| crystal | symmetry | system | method | remark | result |
|---|---|---|---|---|---|
| rhombohedral AlLaO3 | R-3c | complex of N substituting for O and the O vacancy (N_O–V_O), lowest-energy configuration for each charge state | HSE06 | rough, as the host's stress is far from linear; the supercell may bias an open shell's anisotropy; not checked against measurements | P_min (q = 0), lowest principal value of the elastic dipole tensor P_ij (P > 0 for expansion) -2.7 eV; P_2 (q = 0), elastic dipole tensor eigenvalue with P_1 ≤ P_2 ≤ P_3 (positive for expansion) 2.5 eV; P_1 in the 0 charge state (elastic dipole principal values ordered P_1 ≥ P_2 ≥ P_3, positive for dilatation of the crystal) 5.1 eV |
| a bilayer of PtSSe (S-Pt-Se from the bottom) on ZrS2 in AbC AbC stacking | - | sites lettered from the bottom, anions in capitals, strained to a common lattice | HSE06 on r²SCAN+rVV10 geometries | not checked against measurements | valence band edge E_v relative to the upper vacuum level (at fractional position 0.24 along the line from Γ to K) -5.932 eV; contribution of layer 1 from the bottom to the valence band maximum 20 %; contribution of layer 2 from the bottom to the valence band maximum 80 %; E_CBM(M) − E_vac (top side) -4.498 eV; proportion of the conduction-band-edge state localised in layer 1 from the bottom 99 %; proportion of the conduction-band-edge state localised in layer 2 from the bottom 1 % |
| CH2CHCHC adsorbed on the Co (0001) facet | - | - | rev-vdW-DF2 | - | shortest adsorbate-to-substrate C–Co bond distance 1.85 Å; longest carbon-carbon bond length in the adsorbate 1.46 Å; maximum C-H bond length within the adsorbate 1.11 Å |
| H-covered 4H-SiC(0001) with one adatom bound to each topmost Si | - | etch step (*C)2Si(OH)2 + H2O(g) → (*C)Si(OH)3 + *CH (H2O breaking the Si-C back bond; once the site has reacted with 1 H2O), A_cell = 0.98 nm² | r²SCAN+rVV10 | on the hexagonally stacked one of this polytype's two terraces; charges from the smooth valence density | overall Bader (AIM) charge on the atoms of gas-phase origin at the TS geometry -0.07 e; combined Bader charge of the atoms originally in the gas phase, with the products still adsorbed -0.75 e |
| 2H-WSe2 (space group P63/mmc) with Zr replacing 4.17% of the W atoms (6.7×10²⁰ cm⁻³) | - | layered bulk, neutral dopants in a periodic supercell, undoped r2SCAN+rVV10 lattice parameters, without SOC | HSE06 on r²SCAN+rVV10 geometries | not checked against measurements | theoretical band gap E_g of the undoped host 1.497 eV |
| Al3Ti | I4/mmm | complex of an interstitial O atom and the Al vacancy (O_i–V_Al), vacancy on the 2b Al site, in a hole beside the vacant site, D022 structure | RPBE | not checked against measurements | relative formation energy of O (most stable site = 0) under extreme Al-rich conditions, at which a native defect forms at no energy cost 1.71 eV; relative formation energy of O (most stable site = 0) under extreme Ti-rich conditions, at which a native defect forms at no energy cost 0.56 eV; ΔE_f relative to the most stable O site (midpoint chemical potentials) 0.86 eV |
| monolayer PbSnSSe in the SnS structure (Sn, Se above, Pb, S below) | - | relaxed from a polar initial structure | LDA | not checked against measurements; it has no polar well | theoretical bandgap 0.80 eV |
| zinc blende GaP | - | Pt substituting for Ga (Pt_Ga), charge +1, spin 1, about Cs symmetry, nucleus: P with 1 Pt at 2.32 Å and 3 Ga at 2.37 to 2.41 Å, 2.32 Å from the atom with the most spin, mean of 2 alike | PBEsol on HSE06 geometries | the ground state is unsure | Voronoi spin population of the atom 0.185 electrons |
| β-Ga2O3 | C2/m | complex of N substituting for O and S substituting for O (N_O–S_O), charge 0, spin 1/2, on the O site with 3 Ga at a mean 1.91 Å and the O site with 3 Ga at a mean 1.87 Å, about C1 symmetry, nucleus: S with 3 Ga at 2.19 to 2.28 Å, part of the defect, 3.21 Å from the atom with the most spin | HSE06 | this charge is never the stable one; the isotropic part lacks core polarization | ³³S HFC tensor principal component (smallest in magnitude) -2.91 MHz; principal component of A(³³S) with the second-largest magnitude -3.04 MHz; ³³S principal hyperfine coupling constant of largest magnitude 6.22 MHz |
| IrF6 on B/Ir(211) at an B precoverage of 3.7 atoms/nm² | - | slab cell with a surface area of 1.09 nm² | RPBE//rev-vdW-DF2 | the same calculation in rev-vdW-DF2 missed its lab check on clean surfaces | E_ad (negative = bound) -3.09 eV |
| CHCCHCCF2* → CCCHCCF2* + H* on Al/Cu-terminated θ-CuAl2(101) | - | - | rev-vdW-DF2 | not checked against measurements | reaction energy at infinite separation of the adsorbed species 0.20 eV |
| gaseous RhO(hfac)(CO) | - | hfac: hexafluoroacetylacetonate | PW6B95-D3(BJ)//ωB97X-D3(BJ) | the singlet is spin-contaminated, so the true gap may be twice this | E(singlet) − E(triplet) 31.8 kJ mol⁻¹ |
| MgSe2Zn | P-4m2 | Re substituting for Mg (Re_Mg), atomically ordered alloy | r²SCAN+rVV10 | - | d_min(Re–Se), q = +3 2.36 Å; Re off-site displacement, q = +3 0.01 Å; d_min(Re–Se), q = +2 2.39 Å; Re off-site displacement, q = +2 0.01 Å; d_min(Re–Se), q = +1 2.42 Å; Re off-site displacement, q = +1 0.01 Å |
| Y,Nb-codoped polar orthorhombic HfO2 (Pca2₁) with 6.25% Y and 6.25% Nb on the cation sites | - | (001) film, +2% biaxial strain, one Hf28Y2Nb2O64 SQS, lowest-barrier unconstrained switching path found, 32 f.u. | PBEsol | not checked against measurements; the path passes a structure below both polar states; its saddle is one of uniform reversal | polarization switching barrier 9.9 meV per formula unit |
| hexagonal GaN | - | complex of Li substituting for Ga and an interstitial F atom (Li_Ga–F_i), charge -2, spin 1/2, about Cs symmetry, nucleus: N with 4 Ga at 1.93 to 1.98 Å, 2.84 Å from the atom with the most spin, mean of 2 alike | r²SCAN on HSE06 geometries | - | ¹⁴N nuclear quadrupole coupling constant -0.44 MHz; Voronoi spin population of the atom 0.018 electrons |
| amorphous multicomponent oxide with In, Ga and Zn cations in a mole ratio of 10:1:1 | - | O atom (of a hydroxyl; neighbours In at 2.17 Å (which has 6 O), Ga at 2.28 Å (6 O), In at 2.35 Å (5 O); H at 0.979 Å; 0.98 Å from the defect) at interstitial H (charge -1; as a hydroxyl; nearest metals In at 2.5 Å, In at 2.7 Å, In at 2.8 Å, Ga at 2.8 Å and Ga at 2.9 Å) | r²SCAN ΔSCF | a learned potential made the glass; it may ionize in a larger cell; metals trap two of the electrons, and in HSE06 such forms are almost never as stable as charge +1; without the cell's charged background, about 0.2 eV higher per unit of positive charge | O 1s core-level shift (CLS) from the mean O binding energy in the pristine film 0.98 eV |
| amorphous ternary oxide containing indium and gallium in a mole ratio of 3 to 1 | - | Ga atom (bonded to 5 O at 1.87 to 2.00 Å), sample 8, generated by quenching, no defect introduced | HSE06 on r²SCAN geometries | such values missed their lab check; a learned potential made the glass | ⁷¹Ga quadrupolar coupling constant C_Q 23.7 MHz |
| F_i near the a-Al2O3/a-InGaZnO4 interface | - | d = 6.3 Å into a-InGaZnO4 (interface 2), coordination 2 In for charge +1 and 2 In + 1 Zn for charge -1 | HSE06 | one site in one model; a metastable level; includes a wider rearrangement of the stack; the defect moves or rebonds away from this site; not converged with the cell's size; its depth differs with its charge; this method missed its lab check; includes rebonding | energy of the vertical 0 → -1 charge transition level measured from the valence band edge of amorphous InGaZnO4 2.99 eV; E(q = -1, geometry of q = 0) − E(q = -1, relaxed geometry) 2.21 eV; ΔQ (0/-1) 25.9 amu^½ Å |
| clean Mo(110) surface | - | C atom (bonded to 3 H and Si; one of 4 alike) of intact adsorbed SiMe3(NHSiMe3), adsorbate coverage of 0.89 per nm² | r²SCAN ΔSCF on r²SCAN+rVV10 geometries | not checked against measurements | initial-state part of the C 1s shift (relative to C bonded to 3 H and Si in gaseous SiMe3(NHSiMe3), a mean over 4 such atoms, after adding the adsorbate-free surface's work function) 1.58 eV |
| ferroelectric orthorhombic HfO2 | - | complex of Ta substituting for Hf and Y substituting for Hf (Ta_Hf–Y_Hf), charge +1, spin 1/2, about C1 symmetry, nucleus: Ta with 7 O at 1.92 to 2.25 Å, part of the defect, 4.84 Å from the atom with the most spin | DD-PBE0 on HSE06 geometries | transition-metal guests' couplings missed their lab check; the electron may be partly the host's own; the isotropic part lacks core polarization | axial component b of the ¹⁸¹Ta hyperfine tensor (A∥ = A_iso + 2b) 0.17 MHz |
| amorphous ternary oxide containing gallium and zinc in a mole ratio of 1 to 5 | - | Zn atom (neighbours O at 1.92, 1.95, 1.95 and 2.05 Å; nearest metal Ga at 3.06 Å; 5.05 Å from the defect) at an O vacancy holding one H (charge 0; as H on metal; the missing O was bonded to 4 Zn; nearest metals Zn at 2.0 Å, Zn at 2.0 Å, Zn at 2.1 Å, Zn at 2.3 Å and Zn at 3.5 Å) | LAK on r²SCAN geometries | a learned potential made the glass; it may ionize in a larger cell; this form is never the stable one in HSE06 | s contribution to the local spin moment in the PAW sphere 0.003 electrons; p contribution to the atom's net spin in its projector augmented-wave (PAW) sphere 0.002 electrons; d-orbital spin population in the atom's PAW sphere 0.002 electrons |
| reaction HI* → H* + I* on Si-terminated NbSi2(10-12) precovered with 7.8 F per nm² | - | slab cell with a surface area of 1.53 nm² | RPBE//rev-vdW-DF2 | the layer has a lower arrangement that the search missed; the barrier may be too high, as the path starts above the reactants' lowest state; the surface itself rearranges; counts from the reactant's rearranged layer; the top may be too high, as its layer is in a higher form than the reactant's | ΔE_TS relative to the clean surface (gas-phase reference for both) 0.69 eV |
| initially bare monoclinic WO3(001), after adsorbing 2.8 HCl per nm² | - | 1.08 nm² cell | RPBE//r²SCAN+rVV10 | - | surface-modification-induced change in vacuum level relative to the electrostatic potential at the slab center 0.16 eV |
| amorphous multicomponent oxide with In, Ga and Zn cations in a mole ratio of 2:1:2 | - | Zn atom (bonded to 4 O; 3.70 Å from the defect) at an O vacancy holding two H (charge 0; as two H on metals; the missing O was bonded to 1 In, 1 Ga and 1 Zn; nearest metals Ga at 1.7 Å, Zn at 2.1 Å, In at 2.2 Å, Zn at 3.4 Å and Ga at 3.5 Å) | HSE06 on r²SCAN geometries | such values missed their lab check; a learned potential made the glass | ⁶⁷Zn C_Q 20.7 MHz |
| Pt | Fm-3m | substrate-free layer, 1.13 nm thick, parallel to the (111) plane, thickness: 5 atomic layers, top-side adsorbate: ordered F at 7.5 atoms/nm², temperature: 300 K, transport direction: [1-21] | PBEsol + non-self-consistent spin-orbit coupling | not checked against measurements | ballistic Landauer conductance per unit width at μ − E_F = -0.2 eV 19.5 G₀/nm; ballistic Landauer conductance per unit width at μ − E_F = -0.1 eV 20.7 G₀/nm; ballistic Landauer conductance per unit width at μ − E_F = +0.1 eV 16.9 G₀/nm; ballistic Landauer conductance per unit width at μ − E_F = +0.2 eV 15.3 G₀/nm |
| Re(0001) clean surface | - | reaction CoCp(CO)2 → Co(C5H5)(CO)* + CO* (dissociative adsorption), in-plane supercell area 1.05 nm² | r²SCAN+rVV10 | - | ZPE shift of the initial-state adsorption energy (before reaction) -0.03 eV; zero-point energy correction to the reaction energy from the separated reactants to the product -0.05 eV |
| β-Si3N4(0001) surface with 6.0 NH2/nm² and 6.0 NH/nm² | - | reaction N-SiH3* + N2H4 → N-SiH2(NHNH2)* + H2 (co-reactant's ligand exchange; following N-H* + SiH3(NiPr2) → N-SiH3* + HNiPr2; the grafted Si is bonded to one NH of the surface), A_cell = 1.50 nm² | RPBE//r²SCAN+rVV10 | not checked against measurements | adsorption energy E_ads of the reactant (negative = exothermic) -0.04 eV; ΔE_rxn (separated reactants → separated products) -0.05 eV; ΔE_rxn (separated reactants → separated products, best site found) -0.17 eV; pre-desorption reaction energy E_rxn (vs. separated reactants) -0.03 eV; energy required to desorb the gaseous product -0.02 eV |
| oxygen vacancy in amorphous indium–zinc oxide (In:Zn atomic ratio 5:1) | - | E_F at CBM, ½O2 as reference state, 174-atom structure no. 5 | HSE06 | a learned potential made the glass; not checked against measurements; corrected for the glass's own relaxation | minimum formation energy among the sites for charge +2 1.01 eV |
| chlorine substituting for oxygen in amorphous InGaZnO4 | - | - | HSE06 (relaxed in HSE06) | a learned potential made the glass; not checked against measurements | standard deviation across sites of the reaction energy ΔE for V_O (q = 0) + ½Cl2 → filled vacancy (q = +1) at E_F = E_CBM 0.64 eV |
| α-cristobalite SiO2(101) at a hydroxyl coverage of 4.9 nm⁻² (one OH per silanol Si) | - | reaction O-AlMe2* + tBuOH → O-AlMe(OtBu)* + CH4 (co-reactant's ligand exchange; following O-H* + AlMe3 → O-AlMe2* + CH4; the grafted Al is bonded to one O and one OH of the surface), A_cell = 1.63 nm² | r²SCAN+rVV10 | - | ZPVE correction to ΔE‡ referenced to the adsorbed reactants -0.13 eV; zero-point energy correction to the transition-state energy relative to the separated reactants -0.15 eV; ZPE(adsorbed pre-reaction complex) − ZPE(separated reactants) -0.02 eV; vibrational zero-point energy of the separated products relative to the separated reactants -0.07 eV |
| O vacancy near the interface of SiO2 on the polar faces of Al0.25Ga0.75N | - | interface 2 between Al0.25Ga0.75N (N face, (000-1)) and amorphous SiO2, 4.7 Å into the SiO2, 2 Si nearest neighbours | TASK | one site in one model; its rebonding leaves an atom further out short of a bond; the same calculation in HSE06 missed its lab check | Hubbard U of the defect level, U_eff, with q = +1 as the middle charge state -1.23 eV |
| hydroxylated α-Al2O3(0001), with 15.3 bridging OH per nm² | - | O atom (in a molecule with no bond to the surface; bonded to P; accepting 2 H bonds from O) of intact adsorbed BuPO3H2, coverage 0.73 per nm² | r²SCAN on r²SCAN+rVV10 geometries | - | ground-state QTAIM charge of O -1.51 e; Bader charge on O in the core-hole state, including the charge of the hole -0.84 e; Bader electrons gained by the adsorbate upon core-hole creation (overestimates the charge transfer) 0.11 |